Calculated properties

The etch step (*Si)3SiH + CF2(g) → (*Si)2SiH-CF2-*Si (CF2 inserting into the Si-Si back bond) on Si(111) with a full layer of H, one on each top Si atom (1.15 nm² cell) was studied in rev-vdW-DF2//r²SCAN+rVV10 (remark: not checked against measurements), where its E_ads of the reactant prior to reaction (more negative = stronger binding) equals -0.11 eV and its ΔE_rxn (separated reactants → product) equals -1.13 eV.
Within r²SCAN+rVV10, the reaction O-H* + Mo(MeCp)(CO)2(NO) → O-Mo(CO)2(NO)* + MeCpH (Mo(MeCp)(CO)2(NO) = dicarbonyl(methylcyclopentadienyl)(nitrosyl)molybdenum) at a full inhibitor layer of (dimethylamino)trimethylsilane (bound by SiMe3(NMe2) + H* → SiC3H9* + C2H7N; 2.7 per nm²), less one molecule per cell, on amorphous Al2O3 with 7.2 OH per nm² (1.11 nm² cell) (remark: not checked against measurements; one patch of a glass that a learned potential made; the slab has a lower form) is found to have a ΔEr for forming the adsorbed products from the non-interacting reactants of 0.32 eV and a reaction energy including product desorption, relative to the separated reactants of 0.96 eV.
The reaction MoCl5 → MoCl4* + Cl* (opening one of the surface's Si-O bonds) on non-crystalline SiO₂ with an areal fluorine density of 4.1 atoms nm⁻² (1.45 nm² cell) was studied in HSE06-D3(BJ)//r²SCAN+rVV10 (remark: not checked against measurements; one patch of a glass that a learned potential made; the slab has a lower form), where its ΔEr for forming the adsorbed products from the non-interacting reactants equals -0.70 eV.
Within rev-vdW-DF2, an adlayer of atomic P on Ni/Si-terminated NiSi(111) (1.16 nm² cell) is found to have a work function at a coverage of 0.9 per nm² of 4.96 eV, a q_Bader per adsorbate (average, 0.9 nm⁻²) of -0.80 e, a work function at a coverage of 2.6 per nm² of 4.95 eV, a q_Bader per adsorbate (average, 2.6 nm⁻²) of -0.78 e, a work function at a coverage of 5.2 per nm² of 5.11 eV and a q_Bader per adsorbate (average, 5.2 nm⁻²) of -0.79 e.